Computed values

Task: estimate the rev-vdW-DF2 result for a single H_Al defect 4.0 Å beneath the Al-terminated Al3Ti(110) surface (H against the vacancy wall, formation of the vacancy counted).
Answer: vertical position of H above the clean surface's outermost atoms -3.16 Å, off-center displacement of H 1.22 Å, shortest H–Ti distance 1.94 Å, shortest H–Al distance 2.09 Å, net charge on hydrogen (Bader partitioning) -0.65 e and Δr_max (host atoms) 0.17 Å